Calculated properties

Within a mean-field microkinetic model on optB88-vdW//rev-vdW-DF2 (worse than guessing on published processes), iridium thermal ALD on Ir(111), precursor IrH(PF3)4, second reactant CH3CH2I, third reactant H2 (doses: 10 Pa for 2 s then 100 Pa for 10 s then 100 Pa for 10 s, with 5 s purges) (remark: this model missed its lab check; no growth of Ir; that may be false, as this functional puts deposition too far uphill) is found to have a net Ir growth per cycle (400 °C) of 0.058 atoms/nm².